Calculated properties

formula  system  theory  remark  stable net charge throughout the forbidden gap of the 4H polytype of SiC [e]
C-on-Si substitutional center near the interface of SiO2 with the polar basal planes of 4H-SiC  2.1 Å into the amorphous SiO2 from interface 1, the Si face, (0001), of 4H-SiC against SiO2, at a site bonded to 4 O  TASK  one site in one model; shallow levels aren't counted; includes a wider rearrangement of the stack  0.00